Computed values

At the PW91 level, Al₃Zr₃C₅ in P6₃/mmc, hexagonal shows a density of states within about 0.4 eV of the Fermi level of 0.095 states/eV per atom. According to mBJ, ordered MgSn₀.₅Ge₀.₅O₃ in R3, rhombohedral has a theoretical band gap of 4.75 eV.